[transition-state theory on RPBE//r²SCAN+rVV10] Si0.5Ge0.5(100)-(2×1) surface, each dimer atom capped by one Cl, etch step (*Si)GeCl3 + Cl(g) → *Si• + GeCl4(g) (Cl• breaking the last Ge-Si back bond, from the Ge side; once the site has reacted with 2 Cl2), 1.22 nm² cell, Ge site starting with 2.17, 2.18 and 2.19 Å bonds to Cl and one 2.53 Å bond to Si (remark: r2SCAN+rVV10 missed its lab check on barriers; a lower path may exist; includes the strain of a crowded layer; one random arrangement of the alloy; semilocal DFT tends to lower or remove radicals' barriers): log10 k (k in s⁻¹) at 25 °C, starting from the adsorbed state = 5.0
[DD-PBE0 on HSE06 geometries] alpha-aluminium oxide, Ni_i, charge +3, spin 1/2, about Ci symmetry, nucleus: Ni with 6 O at 1.85 to 1.98 Å and 2 Al at 2.27 to 2.28 Å, part of the defect and with the most spin: local spin population from Voronoi analysis = 0.840 electrons